Simulation summary

Calculations on ZrHfCu [P4/mmm] with optB86b-vdW (remark: doubtful: it includes the strain energy of another functional's geometry) yield an energy of formation of -0.16 eV/atom.
Calculations on ScY<sub>2</sub>AlGaN<sub>5</sub> [Cm] with PBEsol yield an energy of formation of -1.28 eV/atom.
With PBEsol, we obtain for Sc4RhCu2Sn [R-3m] an energy of formation of -0.56 eV/atom.
With PET-OMat-S (machine-learned potential), we obtain for Cu2ZnVS4 [I-42m] an energy of formation of -0.57 eV/atom.
Calculations on CoPt2Ni6 [C2/m] with SevenNet-0 (machine-learned potential) yield an energy of formation of -0.02 eV/atom.
With r²SCAN, we obtain for TiWRu<sub>3</sub>Al<sub>3</sub> [Pmm2] an energy of formation of -0.33 eV/atom.
With r²SCAN, we obtain for Na2Hg2CaBi2 [R-3m] an energy of formation of -0.40 eV/atom.
Calculations on Y<sub>2</sub>TiPd<sub>6</sub> [P6/mmm] with PBEsol yield an energy of formation of -0.49 eV/atom.